- 5-layer stack of H-MoTe2 in AbA BcB AbA BcB CaC stacking, bottom-up stacking notation, uppercase anions: r²SCAN+rVV10 (remark: not checked against measurements) conduction band minimum relative to the vacuum above (at 0.60 of the way from Γ to K) -4.058 eV, share of the conduction band minimum on layer 1 from the bottom 11 %, share of the conduction band minimum on layer 2 from the bottom 24 %, share of the conduction band minimum on layer 3 from the bottom 40 %, share of the conduction band minimum on layer 4 from the bottom 20 %, share of the conduction band minimum on layer 5 from the bottom 4 %
- H adatom on Ir(111) precovered with 2.5 hexafluoroacetylacetonate per nm², 1.61 nm² cell, hfac: hexafluoroacetylacetonate: optB88-vdW//rev-vdW-DF2 (remark: the same calculation in rev-vdW-DF2 missed its lab check on clean surfaces) formation energy (against H2(g)) -0.42 eV